{"formula": "ZrSSe", "case": "2D sheet", "xc": "HSEsol", "valence band maximum below the vacuum level [eV]": 6.30}
{"formula": "TaNbSe3", "sg": "P21/m", "case": "+3% uniaxial strain along [010], other dimensions held", "xc": "GGA-PBE", "average nearest-neighbor distance ⟨dNN⟩ [Å]": 2.592, "minimum distance from Ta to its nearest neighbors [Å]": 2.534, "largest Ta–ligand distance in the first coordination shell [Å]": 2.752}
{"formula": "IrSn2", "sg": "Fm-3m", "case": "at 4 GPa", "xc": "SCAN", "density of states within about 0.2 eV of the Fermi energy [states/eV per atom]": 0.356, "mean Fermi velocity ⟨vF⟩ [10⁵ m/s]": 8.739}
{"formula": "CuAu-ordered GaAlAs2", "sg": "P-4m2", "case": "+2% biaxial strain in the (001) plane", "xc": "GGA-PBE", "atomic volume [Å^3/atom]": 24.2}